[optB88-vdW] SnZnSSe in P-6m2: calculated smallest direct gap = 0.879 eV
[HSE06@PBE] tetragonal Sn3SrBa2O9 in No. 123, +1.5% biaxial strain in the (001) plane: calculated smallest direct gap = 3.060 eV
[HSE06@PBE] Ca3WO6 in R-3, -2% biaxial strain in the (0001) plane: calculated smallest direct gap = 5.303 eV
[PBE] rhombohedral ordered Sc0.5In0.5N in No. 166: calculated smallest direct gap = 2.325 eV
[PBEsol] chalcopyrite AlCuSe2: calculated smallest direct gap = 0.949 eV [experiment: band gap 2.65 eV (chalcopyrite, 110 K, direct)]
[GW (G0W0 from PBE)] trigonal AlLiO2 in No. 156: calculated smallest direct gap = 4.171 eV
[r2SCAN] hexagonal Ba2H3NO6 in No. 189, on the lattice of Sr2H3NO6: calculated smallest direct gap = 2.437 eV
[HSE06@PBE] trigonal HgPb3S4 in No. 156: calculated smallest direct gap = 1.748 eV
[B3LYP] ScInSe2Te in R3m: calculated smallest direct gap = 1.823 eV
[PBEsol] orthorhombic ordered In0.5Al0.5P0.5As0.5 in No. 25, +1% uniaxial strain along [001], other dimensions held: calculated smallest direct gap = 0.951 eV
[PBEsol] hexagonal HfSiO4 in No. 187: calculated smallest direct gap = 4.886 eV
[HSE06] GaTe, freestanding sheet, on the lattice of GaSe: calculated smallest direct gap = 2.939 eV